crystal & case & theory & remark & increase in Gibbs energy at 25 °C across the pair of points setting the barrier in ωB97M-V [kJ/mol] \\
\hline
neutral Si–O bond hydrolysis in Si(OSiH$_{3}$)(OH)$_{2}$–OSiH$_{3}$ (SiO$_{2}$ cluster model) in water & in water alone, 1 additional explicit solvent water, associative mechanism & B3LYP-D4/C-PCM & this method missed its lab check & 121.8 \\
aqueous cleavage of the Si-O bond of Si(OH)3-OH by water (helped by F⁻) & 3 added explicit waters, c(etchant) = 1 mol/L, along the associative path & B3LYP-D4/C-PCM & this method missed its lab check & 82.9 \\
bond-breaking attack of HF with H$_{3}$O⁺ on the Si–Si bond of the Si model cluster SiHF$_{2}$-SiH$_{3}$ in water & 3 additional explicit water molecules, 1 M preassociated etchant, associative pathway & B3LYP-D4/C-PCM & this method missed its lab check & 134.4 \\
aqueous Sc-N scission with the HF/H$_{3}$O⁺ pair as the etchant (Sc(OH)$_{2}$(H$_{2}$O)-NHSc(OH)$_{2}$(H$_{2}$O) cluster for ScN) & 3 extra explicit H2O, [preassociated etchant] = 1 M, via initial coordination of the entering group to the metal & B3LYP-D4/C-PCM & this method missed its lab check; the metal has fewer neighbors than in many solids, so may react far more easily than its film; the metal may hold too few waters; ωB97M-V's barriers on metals are below measured ones; forms with a further bridge, which can be much lower, were left out & 49.6 \\
water-induced splitting of the Si–N linkage of Si(NH$_{2}$)$_{2}$(OH)-NHSiH$_{3}$ (a molecular model of silicon nitride) in aqueous media & in neat water with 6 additional explicit waters, associative route & B3LYP-D4/C-PCM & this method missed its lab check; ωB97M-V's Si-N barriers are far below those from measured etch rates & 45.9 \\
cleavage of the Si–C bond in Si(OH)$_{3}$-CH$_{3}$, a molecular model of low-k organosilicate glass, by the HF$_{2}$⁻ ion in water & no further explicit waters, etchant at 1 mol/L, associative path & B3LYP-D4/C-PCM & this method missed its lab check; B3LYP-D4 and ωB97M-V disagree, so the saddle may be misplaced; with so few waters the barrier may be far off & 174.5 \\
Si–N bond cleavage by aqueous HF$_{2}$⁻ in the silicon nitride cluster model SiF$_{3}$-N(SiH$_{3}$)$_{2}$ & 6 added explicit waters, c(etchant) = 1 mol/L, along the associative path & B3LYP-D4/C-PCM & this method missed its lab check; rough, as its top isn't a saddle; ωB97M-V's Si-N barriers are far below those from measured etch rates & 33.0 \\
Ga–N bond cleavage in Ga(OH)$_{2}$(H$_{2}$O)-NHGa(OH)$_{2}$(H$_{2}$O) (a cluster model of GaN) by H$_{2}$SO$_{4}$ in aqueous solution & 3 extra explicit H2O, [preassociated etchant] = 1 M, via initial coordination of the entering group to the metal & B3LYP-D4/C-PCM & this method missed its lab check; the metal has fewer neighbors than in many solids, so may react far more easily than its film; the metal may hold too few waters; ωB97M-V's barriers on metals are below measured ones; forms with a further bridge, which can be much lower, were left out & 69.3 \\
the aqueous oxidation of the Ge-Ge bond of GeH2(GeH3)-GeH3 (a cluster model of germanium) by H2O2 & 1 further explicit water, etchant at 1 mol/L, one-step oxidation & B3LYP-D4/C-PCM & this method missed its lab check; ωB97M-V's barriers for Ge and SiGe are far above those from measured etch rates & 173.9 \\
Ga–P bond cleavage in Ga(OH)$_{2}$(H$_{2}$O)-PH$_{2}$ (a cluster model of GaP) by H$_{3}$PO$_{4}$ in aqueous solution & 4 added explicit waters, c(etchant) = 1 mol/L, via initial addition of the new group to the metal & B3LYP-D4/C-PCM & this method missed its lab check; the metal has fewer neighbors than in many solids, so may react far more easily than its film; the metal may hold too few waters; ωB97M-V's barriers on metals are below measured ones & 65.3 \\
aqueous cleavage of the Si-Si bond of SiH-Si at a corner of a ten-atom cage cut from silicon and capped with H, as on a (111) face (a cluster model of silicon) by water (helped by H3PO4) & 3 added explicit waters, c(etchant) = 1 mol/L, along the associative path & B3LYP-D4/C-PCM & this method missed its lab check & 188.3 \\
Si-O bond breaking by HF$_{2}$⁻(aq) in SiGe modeled as a SiH$_{2}$(GeH$_{3}$)-OH cluster & 3 added explicit waters, c(etchant) = 1 mol/L, along the associative path & B3LYP-D4/C-PCM & this method missed its lab check; rough, as its top isn't a saddle & 53.6 \\
the aqueous cleavage of the Si-N bond of Si(NH2)F2-N(SiH3)2 (a cluster model of silicon nitride) by H3PO4 with H3O⁺ & 3 further explicit waters, etchant at 1 mol/L, its parts already together, associative path & B3LYP-D4/C-PCM & this method missed its lab check; probably overstates the barrier, as another protonated group would leave first; ωB97M-V's Si-N barriers are far below those from measured etch rates & 29.4 \\